Computed values

Within HSE06+D3(BJ), an O vacancy near the interface of amorphous Al2O3 on monolayer MoS2 (6.3 Å into the amorphous Al2O3 from interface 2, at a site bonded to 3 Al) (remark: one site in one model; includes a wider rearrangement of the stack; not converged with the cell's size; an unsure charge correction; a lower structure may be missing; this method missed its lab check) is found to have a disproportionation energy U_eff for 2 D^q → D^(q+1) + D^(q−1), q = +1 of -2.67 eV.